- trigonal Mo5Ta (P-3m1), (10-10) face, 15.5 Å film: LDA (remark: doubtful: it includes the strain energy of another functional's geometry) E_surf 3.41 J m-2